We ran GGA-PBE on the NaK2Cl3(11-20) surface (P-3m1) (4.3 Å film) and found that its average nearest-neighbor distance ⟨dNN⟩ is 2.834 Å, its film thickness t from the outermost nuclear positions is 2.128 Å and its shortest interatomic distance is 2.666 Å.
We ran LDA on the (010) surface of WP2 (Cmc21) (16.6 Å film) and found that its work function is 5.1 eV.
We ran r2SCAN+D3(BJ) on an atomically thin sheet of ordered GaSe0.75S0.25 (Cm) (4 layers) (remark: doubtful) and found that its E_vac − E_VBM is 5.4 eV.
When the ordered AlAs0.2Sb0.8(11-20) surface (R3m) (4.3 Å film) is calculated with PBE+D3(BJ), the electron affinity is 3.5 eV.
We ran LDA on an atomically thin sheet of SnHfSe4 (P2/m) (2 layers) and found that its calculated E_gap is 0.0 eV.
When the BiNaF6(001) surface (Fm-3m) (4.3 Å film) is calculated with HSE06@PBE, the calculated E_gap is 5.6 eV.
When a neutral arsenic-on-aluminum antisite defect (site 2 of 2) in Al2In2BAs5 (P1) (30-atom cell, from the pure elements) is calculated with optB88-vdW (remark: doubtful: it includes the strain energy of another functional's geometry), the defect formation enthalpy ΔHf is 2.7 eV.
When the AlNaSi(100) surface (P4/nmm) (8.1 Å film) is calculated with AM05 (remark: doubtful: it includes the strain energy of another functional's geometry), the surface energy is 0.7 J/m².
We ran GGA-PBEsol on the (110) surface of V5S4 (I4/m) (18.8 Å film) and found that its average nearest-neighbor distance ⟨dNN⟩ is 2.318 Å, its film thickness t from the outermost nuclear positions is 16.80 Å and its shortest interatomic distance is 2.285 Å.
We ran GGA-PBE on the bcc Fe(001) surface (8.5 Å film) and found that its surface energy is 2.5 J/m². In experiments on Fe (Im-3m), the mean surface energy is 2.1 J/m² (generally measured just below the melting point).
When substitutional strontium on the calcium site in Pd5Ca (P6/mmm) (under +1.6% of biaxial strain in the (0001) plane, 1 in 6) is calculated with GGA-PBEsol, the cell parameter a is 5.341 Å, the c-axis lattice parameter is 4.343 Å, the average distance from the dopant site to its 18 nearest neighbors is 3.344 Å and the volume change per atom is 0.123 %.
When Ta3WMo2 (Amm2) is calculated with EAM (force field), the isotropic shear modulus μ (Hill approximation) is 95.36 GPa, the polycrystalline Young's modulus (Hill) is 252.0 GPa, the Poisson's ratio νH in the Hill approximation is 0.321, the longitudinal sound velocity vl (polycrystalline) is 4.879 km s⁻¹, the transverse sound velocity vt of the polycrystalline aggregate is 2.504 km s⁻¹ and the Debye temperature from elastic constants is 326.6 K.
When a sheet of ZrNBr (R-3m) (1 layer) is calculated with PBE+D3(BJ), the E_vac − E_VBM is 6.3 eV.
When Ga3Te4 (I41/amd) is calculated with r²SCAN, the near-Fermi-level density of states (DOS, window half-width ≈ 0.4 eV) is 0.273 states/eV per atom.
We ran PET-MAD-S 1.6 (machine-learned potential) on a neutral vacant silicon site in beta-MoSi2 (27-atom cell, Si-rich) and found that its defect formation enthalpy ΔHf is 1.0 eV.
When the CoMoTa2(110) surface (Fm-3m) (8.8 Å film) is calculated with GGA-PBEsol, the work function is 4.7 eV.
When PdSe2 (Pa-3) is calculated with GGA-PBEsol, the formation energy is -0.3 eV atom⁻¹.
We ran r²SCAN on the Hg2K(100) surface (Imma) (7.6 Å film) and found that its average nearest-neighbor distance ⟨dNN⟩ is 3.247 Å, its film thickness t from the outermost nuclear positions is 5.340 Å and its shortest interatomic distance is 3.074 Å.
We ran GGA-PBEsol on a neutral vacant tin site in rock-salt SnTe (Fm-3m) (32-atom cell) and found that its average outward displacement of the defect's nearest neighbors is 0.012 Å and its maximum host-atom displacement is 0.045 Å.
When substitutional bismuth on the selenium site in Pb3S2Se (I4/mmm) (1 in 5) is calculated with r2SCAN+rVV10 (remark: doubtful), the substitutional energy is 2.6 eV.
We ran SevenNet-l3i5 (machine-learned potential) on the norsethite MgBaC2O6(11-20) surface (R-3m) (5.0 Å film) and found that its surface energy is 0.7 J/m².
When substitutional silicon on the gallium site (site 3 of 3) in ordered In0.5Ga1.5O3 (R3) (1 in 12) is calculated with LDA (remark: doubtful: it includes the strain energy of another functional's geometry), the substitutional energy is -0.6 eV.
When the SnO2(0001) surface (P3221) (8.5 Å film) is calculated with GGA-PBEsol, the E_vac − E_VBM is 7.5 eV. In experiments on SnO2 (P42/mnm), the ionisation energy is 8.6 eV.
When an atomically thin sheet of δ-GaSe (2 layers) is calculated with PET-OMAD-S+D3(BJ) (machine-learned potential), the cleaving energy is 0.5 J/m².